Computed values

r2SCAN meta-GGA gives one chlorine atom introduced into the amorphous Ru50Ta50 structure (in one cell, at the highest saddle of the easiest endless path, with nearby atoms Ta 2.32, Ta 2.33, Ru 2.48, Ta 2.48, Ru 2.59, Ta 2.71 Å away, without zero-point energy) (remark: not checked against measurements; for H in metallic glasses such barriers are mostly above the measured ones; a learned potential made the glass) an activation energy for permeation per atom relative to Cl2 gas of 3.04 eV and a diffusion barrier of 2.23 eV.